HfGeSi₄N₈ in No. 6; LAK (remark: doubtful: it includes the strain energy of another functional's geometry); ΔH_mix relative to GeSi₂N₄ (Pm) and HfSi₂N₄ (Pm) 17.78 meV/atom